When an In atom (neighbours O at 2.14, 2.16, 2.19, 2.20 and 2.20 Å; H at 1.92 Å; nearest metal In at 3.12 Å; 1.92 Å from the defect) at an O vacancy holding one H (charge -1; as H on metal; the missing O was bonded to 3 In and 1 Ga; nearest metals In at 2.1 Å, In at 2.3 Å, Ga at 2.4 Å, In at 2.6 Å and Ga at 3.7 Å) in non-crystalline InGaZnO₄ is calculated with LAK ΔSCF on r²SCAN geometries (remark: not checked against measurements; a learned potential made the glass; metals trap two of the electrons, and in HSE06 such forms are almost never as stable as charge +1; without the cell's charged background, about 0.2 eV higher per unit of positive charge), the core-level In 3d binding-energy shift (relative to its element's mean in the defect-free film) is -0.27 eV.